DFT results

1. Cd3SbBr3 [Pm, monoclinic], Hg(Cd) center (site 1 of 3), substituted fraction x = 1/12: r2SCAN substitutional energy 0.61 eV